First-principles data

At the r²SCAN+rVV10 level, the Co_4 cluster supported on bare rutile TiO2(110) (lowest-energy structure found, unreacted with the surface) (remark: this method missed its lab check; depends on the slab's thickness) shows an average binding energy per atom of the supported cluster, free-atom reference (positive = bound) of 3.25 eV.

At the GGA-PBEsol level, Pt3 on θ-TaN(0001) terminated by a full NH layer in place of the next N (lowest-energy structure found, unreacted with the surface) (remark: the same calculation in r2SCAN+rVV10 missed its lab check; rests on an intact structure that is metastable against reacting with the surface; the program warned about an electronic state; an idealized termination) shows an average binding energy per atom of the supported cluster, free-atom reference (positive = bound) of 3.67 eV.